{"formula": "bare Mo(110) surface", "case": "MoCl5 adsorbed on a full inhibitor layer of benzenethiol (bound by PhSH → C6H5* + S* + ½ H2; 2.0 per nm²), less one molecule per cell,, surface cell area 1.54 nm², p = 10 Pa", "xc": "transition-state theory on optB88-vdW//r²SCAN+rVV10", "remark": "not checked against measurements; with estimated vibrations", "log10 of the equilibrium fractional coverage by the intact molecule, ignoring reactions (400 °C)": 0.0}
{"formula": "amorphous Si3N4 surface with 4.3 NH2 nm⁻² and 4.3 NH nm⁻²", "case": "bis(ethylcyclopentadienyl)ruthenium adsorbed on a full inhibitor layer of butylamine (bound by BuNH2 → C4H11N*; 1.7 per nm²), surface cell area 1.16 nm², p = 10 Pa", "xc": "transition-state theory on rev-vdW-DF2//r²SCAN+rVV10", "remark": "not checked against measurements; one patch of a glass that a learned potential made; the reference layer relaxed to a lower form; the slab has a lower form; with estimated vibrations", "log10 of the equilibrium fractional coverage by the intact molecule, ignoring reactions (250 °C)": -5.9}
{"formula": "dried amorphous SiO2, with strained, exposed Si and 1.4 free OH per nm²", "case": "aniline adsorbed, 1.45 nm² cell, gas at 10 Pa", "xc": "transition-state theory on HSE06-D3(BJ)//r²SCAN+rVV10", "remark": "not checked against measurements; one patch of a glass that a learned potential made; the slab has a lower form", "log10 of the equilibrium fractional coverage by the intact molecule, ignoring reactions (250 °C)": 0.0}
{"formula": "bare W(110) surface", "case": "dichlorobis(cyclopentadienyl)hafnium adsorbed, surface cell area 1.13 nm², p = 10 Pa", "xc": "transition-state theory on optB88-vdW//r²SCAN+rVV10", "remark": "not checked against measurements; the adsorbed molecule has a nearly broken bond", "log10 of the equilibrium fractional coverage by the intact molecule, ignoring reactions (250 °C)": 0.0}
{"formula": "bare Ru(0001)", "case": "(cyclopentadienyl)tris(dimethylamido)hafnium adsorbed on a full inhibitor layer of 3-hexyne (bound by hexyne → C6H9* + ½ H2; 3.2 per nm²), less one molecule per cell,, 1.57 nm² cell, gas at 10 Pa", "xc": "transition-state theory on rev-vdW-DF2//r²SCAN+rVV10", "remark": "not checked against measurements; with estimated vibrations", "log10 of the equilibrium fractional coverage by the intact molecule, ignoring reactions (250 °C)": -9.9}
{"formula": "bare Cu(111) surface", "case": "(cyclopentadienyl)tris(dimethylamido)hafnium adsorbed on a full inhibitor layer of butanethiol (bound by BuSH → C4H9S* + ½ H2; 6.1 per nm²), less one molecule per cell,, surface cell area 1.48 nm², p = 10 Pa", "xc": "transition-state theory on r²SCAN+rVV10", "remark": "not checked against measurements; with estimated vibrations", "log10 of the equilibrium fractional coverage by the intact molecule, ignoring reactions (250 °C)": -8.7}
{"formula": "non-crystalline HfO2 with 6.7 surface OH groups per square nanometer", "case": "diethyl disulfide adsorbed, surface cell area 1.19 nm², p = 10 Pa", "xc": "transition-state theory on rev-vdW-DF2//r²SCAN+rVV10", "remark": "not checked against measurements; one patch of a glass that a learned potential made", "log10 of the equilibrium fractional coverage by the intact molecule, ignoring reactions (250 °C)": -3.6}
{"formula": "clean (100) surface of TiN", "case": "HfCl4 adsorbed on a full inhibitor layer of aniline (bound by aniline → C6H6N* + ½ H2; 4.5 per nm²), surface cell area 1.78 nm², p = 10 Pa", "xc": "transition-state theory on rev-vdW-DF2//r²SCAN+rVV10", "remark": "not checked against measurements; with estimated vibrations", "log10 of the equilibrium fractional coverage by the intact molecule, ignoring reactions (250 °C)": -11.1}
{"formula": "bare TiSi2 (C54) (001)", "case": "tetrakis(dimethylamido)hafnium adsorbed on a full inhibitor layer of acetic acid (bound by AcOH → C2H3O2* + H*; 3.2 per nm²), less one molecule per cell,, surface cell area 1.57 nm², p = 10 Pa", "xc": "transition-state theory on optB88-vdW//r²SCAN+rVV10", "remark": "not checked against measurements; the slab has a lower form; with estimated vibrations", "log10 of the equilibrium fractional coverage by the intact molecule, ignoring reactions (250 °C)": -3.4}